Q: What does DFT (r2SCAN) give for BaSbF5 (Pbcm)?
A: The net spin moment is 0.00 Bohr magnetons per atom.

Q: What does DFT (r2SCAN) give for C14 Laves phase TiFe<sub>2</sub>?
A: The net spin moment is 1.14 Bohr magnetons per atom.

Q: What does r²SCAN+rVV10 give for ordered SbTe<sub>0.5</sub>S<sub>2.5</sub> (Pmmn)?
A: The net spin moment is 0.00 Bohr magnetons per atom.

Task: estimate the r²SCAN+rVV10 result for TlIn<sub>2</sub>GaTe<sub>4</sub> (I222).
Answer: net spin moment 0.00 Bohr magnetons per atom